1. Si(100)-(2×1), with one OH and one H on each dimer, and every OH on the same side of the row, band of the wag of CH2 bonded to C and N (mixed with the umbrella of CH3 bonded to C; 3 modes per cell) at the reacting site after the step O-H* + Hf(NEtMe)4 → O-Hf(NEtMe)3* + HNEtMe, 1.2 nm² cell: DFT-PBEsol (remark: not checked against measurements; the product may have lower forms) infrared intensity (per cell, field normal to the surface) 4.6 km/mol
2. α-cristobalite SiO2(101) with a single-silanol density of 4.9 nm⁻², band of the bend of OH bonded to Si (the 3rd highest in wavenumber of 3 such; one mode per cell) at the reacting site after the step O-H* + Mo(NtBu)2(NMe2)2 → O-Mo(NtBu)2(NMe2)* + HNMe2, computational cell 1.6 nm² in area: r2SCAN+rVV10 (remark: not checked against measurements; the product may have lower forms; less sure, as it couples to atoms that were held) infrared intensity (per cell, field normal to the surface) 29 km/mol
3. β-Si3N4(0001) with 6.0 NH2/nm² and 6.0 NH/nm², band of the scissor of SiH2 bonded to I and N (one mode per cell) at the reacting site after the step N-H* + SiH2I2 → N-SiH2I* + HI, computational cell 1.5 nm² in area: rev-vdW-DF2 (remark: not checked against measurements; the product may have lower forms) infrared intensity (per cell, field normal to the surface) 2.9 km/mol